{"formula": "BaSrTl4Se4", "sg": "P2/m", "xc": "N12", "calculated band-gap energy [eV]": 1.38}
{"formula": "rhombohedral LuAP (LuAlO₃)", "sg": "R3m", "case": "fixed BiAlO₃ cell", "xc": "DFT (LDA)", "me* [mₑ]": 0.36}
{"formula": "orthorhombic Cu₂CdTiSe₂Te₂", "sg": "Fmm2", "xc": "DFT-PBEsol", "atomic volume [Å³/atom]": 25.2}
{"formula": "rhombohedral PdNi₃GeSi₃", "sg": "R3", "xc": "r2SCAN-L", "mean density of states in a window of roughly ±0.2 eV centred on EF [states/eV per atom]": 0.386}
{"formula": "MgCd2HgS4", "sg": "I-42m", "xc": "PET-OMat-S (machine-learned potential)", "atomic volume [Å³/atom]": 25.5}
{"formula": "tetragonal NbSnAs", "sg": "P4/nmm", "xc": "SevenNet-l3i5 (machine-learned potential)", "E_form [eV per atom]": -0.21}
{"formula": "monoclinic VFe₅S₈", "sg": "Pm", "case": "-1.6% biaxial strain parallel to (001)", "xc": "DFT-r2SCAN", "largest S–ligand distance in the first coordination shell [Å]": 2.397, "(001) out-of-plane strain [%]": 1.402}
{"formula": "orthorhombic Cu₃Co₅", "sg": "Pmm2", "xc": "DFT-r2SCAN", "mean density of states in a window of roughly ±0.2 eV centred on EF [states/eV per atom]": 0.601, "spin polarization near EF [%]": -53.46, "largest local spin magnetic moment μ_spin [μB]": 1.898}